Simulation summary

Compound  Symmetry  Method  Result
ordered Hf0.75Ti0.25Rh  #123  r2SCAN  titanium electric field gradient (Vzz) 0.36 ×10²¹ V/m²; (Vxx − Vyy)/Vzz at the Ti site 0.00; Ti NQCC (absolute value) 2.18 MHz; highest Ti NQR frequency 0.467 MHz
Li2Fe(AsO4)(CO3)  #11  r2SCAN+U  carbon electric field gradient (Vzz) 3.19 ×10²¹ V/m²; (Vxx − Vyy)/Vzz at the C site 0.27; arsenic electric field gradient (Vzz) 2.63 ×10²¹ V/m²; (Vxx − Vyy)/Vzz at the As site 0.41; As NQCC (absolute value) 19.8 MHz; highest As NQR frequency 10.1 MHz
hexagonal Co2Ge  P63/mmc  r2SCAN  germanium electric field gradient (Vzz) 5.52 ×10²¹ V/m²; (Vxx − Vyy)/Vzz at the Ge site 0.97; Ge NQCC (absolute value) 26.2 MHz; highest Ge NQR frequency 4.01 MHz
Cu9O2(PO4)4(OH)2  #2  r2SCAN+U  hydrogen electric field gradient (Vzz) 2.97 ×10²¹ V/m²; (Vxx − Vyy)/Vzz at the H site 0.05; H NQCC (absolute value) 0.206 MHz; highest H NQR frequency 0.157 MHz
Sc5Sn3S  #193  r2SCAN  tin electric field gradient (Vzz) 12.5 ×10²¹ V/m²; (Vxx − Vyy)/Vzz at the Sn site 0.23; sulfur electric field gradient (Vzz) -2.20 ×10²¹ V/m²; (Vxx − Vyy)/Vzz at the S site 0.00; S NQCC (absolute value) 3.69 MHz; highest S NQR frequency 1.85 MHz
MgZn2O3  #9  r2SCAN  magnesium electric field gradient (Vzz) -0.145 ×10²¹ V/m²; (Vxx − Vyy)/Vzz at the Mg site 0.59; Mg NQCC (absolute value) 0.696 MHz; highest Mg NQR frequency 0.197 MHz
SrRh2B2  #139  r2SCAN  strontium electric field gradient (Vzz) -9.08 ×10²¹ V/m²; (Vxx − Vyy)/Vzz at the Sr site 0.00; Sr NQCC (absolute value) 67.0 MHz; highest Sr NQR frequency 11.2 MHz; rhodium electric field gradient (Vzz) 9.55 ×10²¹ V/m²; (Vxx − Vyy)/Vzz at the Rh site 0.00
Y2MgSe  #166  r2SCAN+rVV10  selenium electric field gradient (Vzz) 1.87 ×10²¹ V/m²; (Vxx − Vyy)/Vzz at the Se site 0.00
TaVGeC  #186  r2SCAN  tantalum electric field gradient (Vzz) 4.08 ×10²¹ V/m²; (Vxx − Vyy)/Vzz at the Ta site 0.00; Ta NQCC (absolute value) 313 MHz; highest Ta NQR frequency 67.0 MHz; vanadium electric field gradient (Vzz) -0.17 ×10²¹ V/m²; (Vxx − Vyy)/Vzz at the V site 0.00
Ba3Sr2Mg2Au4  #164  r2SCAN+rVV10  strontium electric field gradient (Vzz) 2.51 ×10²¹ V/m²; (Vxx − Vyy)/Vzz at the Sr site 0.00; Sr NQCC (absolute value) 18.5 MHz; highest Sr NQR frequency 3.09 MHz; magnesium electric field gradient (Vzz) 2.12 ×10²¹ V/m²; (Vxx − Vyy)/Vzz at the Mg site 0.00
PbGaO(BO3)  #62  r2SCAN  boron electric field gradient (Vzz) 2.55 ×10²¹ V/m²; (Vxx − Vyy)/Vzz at the B site 0.07; B NQCC (absolute value) 2.50 MHz; highest B NQR frequency 1.25 MHz
BaCu4TiO(PO4)4  P4212  r2SCAN+U  barium electric field gradient (Vzz) -8.11 ×10²¹ V/m²; (Vxx − Vyy)/Vzz at the Ba site 0.65; Ba NQCC (absolute value) 46.3 MHz; highest Ba NQR frequency 24.7 MHz; copper electric field gradient (Vzz) -13.0 ×10²¹ V/m²; (Vxx − Vyy)/Vzz at the Cu site 0.03
double perovskite Cs2AgAsBr6  -  r2SCAN+rVV10  cesium electric field gradient (Vzz) 0.00 ×10²¹ V/m²; silver electric field gradient (Vzz) 0.00 ×10²¹ V/m²; arsenic electric field gradient (Vzz) 0.00 ×10²¹ V/m²; bromine electric field gradient (Vzz) 37.4 ×10²¹ V/m²; (Vxx − Vyy)/Vzz at the Br site 0.00; Br NQCC (absolute value) 280 MHz
ordered Ba0.5Ca0.5CuZn  #164  r2SCAN  zinc electric field gradient (Vzz) 5.37 ×10²¹ V/m²; (Vxx − Vyy)/Vzz at the Zn site 0.00; Zn NQCC (absolute value) 15.8 MHz; highest Zn NQR frequency 4.75 MHz
Cs2TiSe3  #63  r2SCAN+rVV10  cesium electric field gradient (Vzz) 5.53 ×10²¹ V/m²; (Vxx − Vyy)/Vzz at the Cs site 0.98; Cs NQCC (absolute value) 0.459 MHz; highest Cs NQR frequency 0.088 MHz; titanium electric field gradient (Vzz) -1.28 ×10²¹ V/m²; (Vxx − Vyy)/Vzz at the Ti site 0.71
Sr2ZnGeN  #11  r2SCAN  zinc electric field gradient (Vzz) -13.3 ×10²¹ V/m²; (Vxx − Vyy)/Vzz at the Zn site 0.62; Zn NQCC (absolute value) 39.4 MHz; highest Zn NQR frequency 11.1 MHz; germanium electric field gradient (Vzz) 15.7 ×10²¹ V/m²; (Vxx − Vyy)/Vzz at the Ge site 0.28
La2Cu3Zn5  #72  r2SCAN  lanthanum electric field gradient (Vzz) 1.70 ×10²¹ V/m²; (Vxx − Vyy)/Vzz at the La site 0.48; La NQCC (absolute value) 8.45 MHz; highest La NQR frequency 1.77 MHz
ordered Mg0.5Zn0.5Ga2  #2  r2SCAN  magnesium electric field gradient (Vzz) -1.04 ×10²¹ V/m²; (Vxx − Vyy)/Vzz at the Mg site 0.53; Mg NQCC (absolute value) 5.03 MHz; highest Mg NQR frequency 1.44 MHz; zinc electric field gradient (Vzz) -3.65 ×10²¹ V/m²; (Vxx − Vyy)/Vzz at the Zn site 0.52
Sc4SbSe2S  P2/m  r2SCAN  antimony electric field gradient (Vzz) 1.45 ×10²¹ V/m²; (Vxx − Vyy)/Vzz at the Sb site 0.58; Sb NQCC (absolute value) 19.1 MHz; highest Sb NQR frequency 5.41 MHz; sulfur electric field gradient (Vzz) -1.23 ×10²¹ V/m²; (Vxx − Vyy)/Vzz at the S site 0.16
monoclinic KCrF3  -  r2SCAN+U  potassium electric field gradient (Vzz) -0.85 ×10²¹ V/m²; (Vxx − Vyy)/Vzz at the K site 0.29; K NQCC (absolute value) 1.24 MHz; highest K NQR frequency 0.630 MHz
BaSr2AlO4F  #140  r2SCAN  barium electric field gradient (Vzz) 7.37 ×10²¹ V/m²; (Vxx − Vyy)/Vzz at the Ba site 0.00; Ba NQCC (absolute value) 42.0 MHz; highest Ba NQR frequency 21.0 MHz; strontium electric field gradient (Vzz) 3.73 ×10²¹ V/m²; (Vxx − Vyy)/Vzz at the Sr site 0.64
CaAgBi  #62  r2SCAN+rVV10  bismuth electric field gradient (Vzz) 38.7 ×10²¹ V/m²; (Vxx − Vyy)/Vzz at the Bi site 0.45; Bi NQCC (absolute value) 395 MHz; highest Bi NQR frequency 64.8 MHz
trirutile LiFe2F6  #136  r2SCAN+U  lithium electric field gradient (Vzz) -0.067 ×10²¹ V/m²; (Vxx − Vyy)/Vzz at the Li site 0.43; Li NQCC (absolute value) 0.065 MHz; highest Li NQR frequency 0.033 MHz; iron electric field gradient (Vzz) 8.11 ×10²¹ V/m²; (Vxx − Vyy)/Vzz at the Fe site 0.46
AgIBr4  #15  r2SCAN+rVV10  silver electric field gradient (Vzz) -4.12 ×10²¹ V/m²; (Vxx − Vyy)/Vzz at the Ag site 0.25; iodine electric field gradient (Vzz) -155 ×10²¹ V/m²; (Vxx − Vyy)/Vzz at the I site 0.01; I NQCC (absolute value) 2575 MHz; highest I NQR frequency 772 MHz